Compound & Case & Method & Remark & Result \\
\hline
otherwise H-covered Si(001) with a (2×1) reconstruction & reaction CH3* + H* → CH4(g) (recombinative desorption) at neighbouring atoms of two dimers in one row (Si-CH3 and Ge-H), surface cell area 2.36 nm² & transition-state theory on r²SCAN+rVV10 & this method missed its lab check on barriers; a state with two lone dangling bonds may have a lower, spin-polarized form & log10 of the rate constant in s⁻¹ at 400 °C -6.9; log10 of the rate constant in s⁻¹ at 600 °C -2.3; log10 of the rate constant in s⁻¹ at 800 °C 0.6; log10 of the rate constant in s⁻¹ at 1000 °C 2.6 \\
OH-covered amorphous Al$_{2}$O$_{3}$ (7.2 nm⁻²) & etch step *Al + *OH + HF(g) + HF(g) → *Al-F + HF(g) + H2O(g) (HF turning OH into H2O, with a second HF as the proton's relay), surface unit cell of 1.11 nm² & transition-state theory on RPBE//r²SCAN+rVV10 & not checked against measurements; one patch of a glass that a learned potential made; other bonds change too; the products lie above the transition state; the surface is metastable, as it has a lower form & log10 of the rate constant (s⁻¹) from the adsorbed state at 25 °C 5.5; log10 of the rate constant (s⁻¹) from the adsorbed state at 250 °C 8.6; log10 of the rate constant (s⁻¹) from the adsorbed state at 600 °C 10.3 \\
F/NH-terminated β-Si$_{3}$N$_{4}$(0001) (6.0 F/nm², 6.0 NH/nm²) & ligand transfer F* + Si(CH3)4 → CH3* + SiF(CH3)3, which hands CH3 to a top Si atom (originally bonded to 3 N and 1 F), surface unit cell of 1.50 nm² & transition-state theory on ωB97M-V//r²SCAN+rVV10 & r2SCAN+rVV10 missed its lab check on barriers; a lower path may exist & log10 of the rate constant (s⁻¹) from the adsorbed state at 150 °C -28.1; log10 of the rate constant (s⁻¹) from the adsorbed state at 250 °C -20.4; log10 of the rate constant (s⁻¹) from the adsorbed state at 350 °C -15.1 \\
H-covered Si(001)-2×1, calculated in a cell of four dimers & reaction H* + H* → H2(g) (recombinative desorption) at the two atoms of one dimer (Si-H and Si-H), surface cell area 1.18 nm² & transition-state theory on r²SCAN+rVV10 & this method missed its lab check on barriers & log10 of the rate constant in s⁻¹ at 400 °C -6.2; log10 of the rate constant in s⁻¹ at 600 °C -1.7; log10 of the rate constant in s⁻¹ at 800 °C 1.1; log10 of the rate constant in s⁻¹ at 1000 °C 3.1 \\
H-passivated 4H-SiC(000$\bar{1}$) surface with bilayer steps & reaction SiH2(g) + H* → SiH3* (insertion in a surface bond) at a surface Si atom at a step's edge, surface cell area 2.62 nm² & transition-state theory on RPBE//r²SCAN+rVV10 & not checked against measurements & log10 of the rate constant in s⁻¹ from the adsorbed state at 1100 °C 11.8; log10 of the rate constant in s⁻¹ from the adsorbed state at 1350 °C 11.9; log10 of the rate constant in s⁻¹ from the adsorbed state at 1600 °C 12.0 \\
W(110) whose terrace holds 3.5 O atoms per nm² & etch step *WO2 + *O → WO3(g) (the W is an adatom, and takes O from the terrace), surface unit cell of 1.13 nm² & transition-state theory on r²SCAN+rVV10 & not checked against measurements; the products lie above the transition state & log10 of the rate constant for crossing the barrier (in s⁻¹) at 25 °C -0.1; log10 of the rate constant for crossing the barrier (in s⁻¹) at 250 °C 5.7; log10 of the rate constant for crossing the barrier (in s⁻¹) at 600 °C 8.8 \\
a-SiO$_{2}$ surface, OH coverage 4.1 nm⁻² & reaction O-SiHMe(OEt)* + H2O → O-SiHMe(OH)* + EtOH (co-reactant's ligand exchange; following O-H* + SiHMe(OEt)2 → O-SiHMe(OEt)* + EtOH; the grafted Si is bonded to one O of the surface), surface cell area 1.45 nm² & transition-state theory on ωB97M-V//r²SCAN+rVV10 with a CCSD(T) cluster correction & r2SCAN+rVV10 missed its lab check on barriers; one patch of a glass that a learned potential made & log10 of the rate constant in s⁻¹ from the adsorbed state at 300 °C 2.4; log10 of the rate constant in s⁻¹ from the adsorbed state at 400 °C 3.6 \\
hydroxylated monoclinic HfO2(001), with 7.6 bridging OH per nm² & reaction O-H* + AlMe2(OiPr) → O-AlMe(OiPr)* + CH4 (first ligand exchange), 1.06 nm² surface cell & transition-state theory on r²SCAN+rVV10 & this method missed its lab check on barriers & log10 of the rate constant (s⁻¹) for reaction from the adsorbed state at 100 °C 4.2; log10 of the rate constant (s⁻¹) for reaction from the adsorbed state at 200 °C 6.1; log10 of the rate constant (s⁻¹) for reaction from the adsorbed state at 300 °C 7.4; log10 of the rate constant (s⁻¹) for reaction from the adsorbed state at 400 °C 8.3 \\
clean AlAs(110) & reaction In (adatom) + Al (top layer) → In (top layer) + Al (adatom) (an adatom's exchange into the top layer), 1.36 nm² cell & transition-state theory on RPBE//r²SCAN+rVV10 & not checked against measurements & log10 of the rate constant in s⁻¹ at 400 °C 1.1; log10 of the rate constant in s⁻¹ at 550 °C 3.2; log10 of the rate constant in s⁻¹ at 700 °C 4.7 \\
clean (110)-oriented AlAs surface & reaction Sb (adatom) + As (top layer) → Sb (top layer) + As (adatom) (an adatom's exchange into the top layer), surface cell area 1.36 nm² & transition-state theory on r²SCAN+rVV10 & not checked against measurements; a lower path may exist & log10 of the rate constant in s⁻¹ at 400 °C 1.7; log10 of the rate constant in s⁻¹ at 550 °C 3.7; log10 of the rate constant in s⁻¹ at 700 °C 5.0 \\
AlN(10-10), with one NH2 on each top Al and one H on each top N & reaction N-H* + N-Hf(NH2)3* → (N)2Hf(NH2)2* + NH3 (condensation; following N-H* + HfCl4 → N-HfCl3* + HCl and then N-HfCl3* + NH3 → N-HfCl2(NH2)* + HCl and then N-HfCl2(NH2)* + NH3 → N-HfCl(NH2)2* + HCl and then N-HfCl(NH2)2* + NH3 → N-Hf(NH2)3* + HCl; the grafted Hf is bonded to one NH and one NH2 of the surface), 0.93 nm² cell & transition-state theory on r²SCAN+rVV10 & not checked against measurements; the products lie above the transition state & log10 of the rate constant in s⁻¹ at 100 °C 6.9; log10 of the rate constant in s⁻¹ at 200 °C 8.0; log10 of the rate constant in s⁻¹ at 300 °C 8.7; log10 of the rate constant in s⁻¹ at 400 °C 9.2 \\
clean 2×1 surface of pseudomorphic Si$_{0.75}$Ge$_{0.25}$(001) with the Si in-plane lattice parameter (in-plane strain −1.0%) & reaction AsH3(g) → AsH2* + H* (dissociative adsorption) at the two atoms of one dimer (bare Si and bare Si), surface cell area 2.36 nm² & transition-state theory on RPBE//r²SCAN+rVV10 & r2SCAN+rVV10 missed its lab check on barriers; one random arrangement of the alloy & log10 of the rate constant in s⁻¹ from the adsorbed state at 800 °C 10.1; log10 of the rate constant in s⁻¹ from the adsorbed state at 1000 °C 10.5 \\